Calculated properties

| Formula | Case | Functional | Remark | Result |
|---|---|---|---|---|
| clean NiSi(010) (Pnma setting, b the shortest axis) | surface Si atom (bonded to 4 Ni and Si, and to Ge of the adsorbate; level with the adsorbate-free surface's top heavy atom) beside intact adsorbed GeCl4, coverage 0.89 per nm² | RPBE ΔSCF on r2SCAN+rVV10 geometries | its lab check passed, but had no case like this; the thin slab distorts; the surface is metastable, as it has a lower form; partly dissociated, with a bond stretched by over 18%; at best metastable, as a reacted form is lower | BE(Si 2p3/2) relative to the Fermi edge with single-line experimental calibration 99.50 eV; XPS chemical shift of Si 2p3/2 from the substrate component -0.18 eV |
| clean β-Si3N4(0001) surface | surface Si atom (bonded to 3 N, and to F of the adsorbate; 0.2 Å below the adsorbate-free surface's top heavy atom; one of 3 alike) beside reacted NF3 (split into N (on N) and 3 × F (on Si)), coverage 0.67 per nm² | r2SCAN ΔSCF on r2SCAN+rVV10 geometries | its lab check passed, but had no case like this; the surface is metastable, as it has a lower form; other products may be lower | Si 2p3/2 BE (vs. E_vac of the adsorbate-free surface, one-point calibration to experiment) 107.35 eV; XPS chemical shift of Si 2p3/2 from the substrate component 0.54 eV; initial-state component of the Si 2p3/2 binding energy shift with respect to the substrate line 0.14 eV; final-state contribution to the Si 2p3/2 core-level shift relative to the substrate peak 0.40 eV |
| partially F-terminated AlN(0001) (three F to every four top Al atoms) | Si atom (bonded to 3 C and Cl) of intact adsorbed SiMe3Cl, coverage 1.00 per nm² | r2SCAN ΔSCF on r2SCAN+rVV10 geometries | its lab check passed, but had no case like this; the slab has an unscreened polarization field; the slab's own field lowers the top's lines by roughly 0.55 eV against the substrate's; at best metastable, as a reacted form is lower; a bond of the surface opens | Si 2p3/2 BE (vs. E_vac of the adsorbate-free surface, one-point calibration to experiment) 108.01 eV |
| bare monoclinic ZrO2(-111) | Si atom (bonded to 3 H and Si) of intact adsorbed Si2H6, coverage 0.75 per nm² | PBEsol ΔSCF on r2SCAN+rVV10 geometries | its lab check passed, but had no case like this; at best metastable, as a reacted form is lower | Si 2p3/2 BE (vs. E_vac of the adsorbate-free surface, one-point calibration to experiment) 104.72 eV |
| clean Cu(100) | Si atom (bonded to N and 3 C) of intact adsorbed SiMe3(NMe2), coverage 0.99 per nm² | r2SCAN ΔSCF on r2SCAN+rVV10 geometries | its lab check passed, but had no case like this; the hole is probably overscreened in this small cell | BE(Si 2p3/2) relative to the Fermi edge with single-line experimental calibration 101.25 eV |
| Si(100)-(2×1), with one OH and one H on each dimer, and every OH on the same side of the row | surface Si atom (bonded to H, O and 2 Si; 1.4 Å below the adsorbate-free surface's top heavy atom; one of 2 alike) beside reacted GeCl4 (split into Cl3Ge (on Si) and Cl (on Si)), coverage 0.85 per nm² | PBEsol ΔSCF on r2SCAN+rVV10 geometries | its lab check passed, but had no case like this; the surface is metastable, as it has a lower form; includes a rearrangement of the slab; other products may be lower | Si 2p3/2 BE (vs. E_vac of the adsorbate-free surface, one-point calibration to experiment) 104.73 eV; XPS chemical shift of Si 2p3/2 from the substrate component 1.02 eV |
| dried amorphous SiO2 substrate with exposed, strained silicon sites and 1.4 × 10¹⁴ free OH groups per cm² | Si atom (bonded to 2 H and 2 N) of intact adsorbed SiH2(NEt2)2, coverage 0.69 per nm² | HSE06 ΔSCF on r2SCAN+rVV10 geometries | its lab check passed, but had no case like this; one small patch, and a learned potential made the glass; the surface is metastable, as it has a lower form; at best metastable, as a reacted form is lower | Si 2p3/2 BE (vs. E_vac of the adsorbate-free surface, one-point calibration to experiment) 107.56 eV; XPS chemical shift of Si 2p3/2 from the substrate component -1.29 eV |
| clean Ta(110) | Si atom (in SiH3; bonded to 3 H, and to 3 Ta of the surface; one of 2 alike) of the adsorbed product of the step Si2H6 → SiH3* + SiH3*, coverage 0.81 per nm² | r2SCAN ΔSCF on r2SCAN+rVV10 geometries | its lab check passed, but had no case like this; the product may have lower forms | BE(Si 2p3/2) relative to the Fermi edge with single-line experimental calibration 99.42 eV |
| hydroxylated (111)-oriented slab of bixbyite In2O3 with 3.4 bridged OH groups per nm² | Si atom (in C3H9Si; bonded to 3 C, and to O of the surface) of reacted SiMe3Cl (split into C3H9Si (on O) and Cl (on In)), coverage 0.56 per nm² | HSE06 ΔSCF on r2SCAN+rVV10 geometries | its lab check passed, but had no case like this; other products may be lower | Si 2p3/2 BE (vs. E_vac of the adsorbate-free surface, one-point calibration to experiment) 104.26 eV |
| hydroxylated (-111) surface of monoclinic HfO2 with 2.3 terminal and 2.3 bridging OH groups per nm² | Si atom (in CH3Cl2Si; bonded to C and 2 Cl, and to O of the surface) of reacted SiMeCl3 (split into CH3Cl2Si (on Hf and O) and Cl (on Hf)), coverage 0.76 per nm² | r2SCAN ΔSCF on r2SCAN+rVV10 geometries | its lab check passed, but had no case like this; other products may be lower | Si 2p3/2 BE (vs. E_vac of the adsorbate-free surface, one-point calibration to experiment) 107.52 eV |
| clean Si0.5Ge0.5(100)-p(2×2) with buckled dimers | surface Si atom (bonded to 3 Ge, and to C of the adsorbate; 0.4 Å below the adsorbate-free surface's top heavy atom) beside reacted AlMe2(OiPr) (split into C4H10AlO (on Ge and Si) and CH3 (on Si)), coverage 0.82 per nm² | r2SCAN ΔSCF on r2SCAN+rVV10 geometries | its lab check passed, but had no case like this; one random arrangement of the alloy; other products may be lower | Si 2p3/2 BE (vs. E_vac of the adsorbate-free surface, one-point calibration to experiment) 104.41 eV; XPS chemical shift of Si 2p3/2 from the substrate component 0.20 eV; initial-state component of the Si 2p3/2 binding energy shift with respect to the substrate line 0.03 eV; final-state contribution to the Si 2p3/2 core-level shift relative to the substrate peak 0.17 eV |
| pristine p(2×2)-reconstructed Ge(100) with buckled dimers | Si atom (bonded to 3 H and N; one of 3 alike) of intact adsorbed trisilylamine, coverage 0.78 per nm² | PBEsol ΔSCF on r2SCAN+rVV10 geometries | its lab check passed, but had no case like this; at best metastable, as a reacted form is lower | Si 2p3/2 BE (vs. E_vac of the adsorbate-free surface, one-point calibration to experiment) 106.27 eV |